{"compound": "Bi2Mn2Ca", "space_group": "No. 164", "system": "neutral vacant Bi site (Va_Bi), 30-atom cell", "method": "rMS-RPBEl", "theoretical gap between filled and empty levels [eV]": 0.000}
{"compound": "SnCoAc2O6", "space_group": "No. 12", "system": "Cu substitutional on Co (Cu_Co), 1 in 4", "method": "DFT-PBEsol", "remark": "not the ground state", "theoretical gap between filled and empty levels [eV]": 0.000}